Computed values

NbWMo2C2 (P21) was studied in DFT-PBEsol, where its formation energy equals -0.30 eV per atom.
Within DFT-r2SCAN, CuAgBaS2 (Cmme) is found to have a formation energy of -1.09 eV per atom.